Computed values

| formula | system | functional | remark | result |
|---|---|---|---|---|
| loss of one H atom from adsorbed CCCHCHCCHO to the Mo(111) surface, leaving CCCHCHCCO* and H* | - | rev-vdW-DF2 | this method missed its lab check | forward activation barrier from the adsorbed reactant 0.33 eV |
| amorphous InGaZnO_x (In/Ga/Zn molar ratio 2/1/2) | O atom (bonded to 1 In and 3 Zn; 2.82 Å from the defect) at interstitial H (charge +1; as a hydroxyl; nearest metals In at 2.6 Å, In at 2.7 Å, Zn at 2.7 Å, Zn at 2.8 Å and Zn at 3.0 Å) | DFT-r2SCAN | such values missed their lab check; a learned potential made the glass | electric quadrupole coupling constant C_Q of the O-17 nucleus -3.15 MHz; EFG asymmetry parameter η 0.09 |